transition-state theory on ωB97M-V//r2SCAN+rVV10 run on a-SiO₂ with an OH site density of 4.1 sites/nm², reaction Mo(CO)6 → Mo(CO)5* + CO at a full inhibitor layer of CF3COOH (bound by CF3COOH + OH* → C2O2F3* + H2O; 3.4 per nm²), 1.45 nm² cell, gas at 10 Pa (remark: not checked against measurements; an unconfirmed saddle; one patch of a glass that a learned potential made; the slab has a lower form; with estimated vibrations) finished: log10 of the net rate per site in s⁻¹ at 150 °C, ignoring competing reactions = -11.8, log10 of the net rate per site in s⁻¹ at 250 °C, ignoring competing reactions = -9.7, log10 of the net rate per site in s⁻¹ at 350 °C, ignoring competing reactions = -8.2